First-principles data

| Formula | Symmetry | Case | Method | Result |
|---|---|---|---|---|
| C5 Ta2 W1 Zr2(100) slab | C2/m | 4.6 Å thick layer | PET-MAD-S 1.6 (machine-learned potential) | surface energy 3.76 J/m² |
| In1 La4 Rh1 | C2/c | Al_In, substituted fraction x = 1/4 | r²SCAN | substitution energy 0.58 eV |
| ordered Ga0.6Al0.4P(100) slab | Imm2 | 5.8 Å thick layer | HISS | calculated band gap 1.36 eV |
| Al1 Cu1 Se2(101) slab | P42/m | 16.7 Å thick layer | r²SCAN | ionization energy 5.88 eV |